First-principles data

Q: What does ωB97M-V//ωB97X-D3(BJ) give for Cl⁻ production by DEA to gas-phase CoClBr with CoBr as the neutral fragment (remark: not checked against measurements)?
A: The thermochemical threshold energy at 0 K is 0.51 eV.